Computed values

crystal & space group & case & functional & calculated band-gap energy [eV] \\
\hline
Mo1 Nb4(110) slab & I4/m & slab thickness = 15.4 Å & HSE06 & 0.0 \\
B1 Ba1 Na1 O3 & C2/m & - & B1WC & 5.3 \\